Crystal, Space group, Method, K_0 [GPa]
VWCu2, "Cmmm, no. 65", PBEsol, 216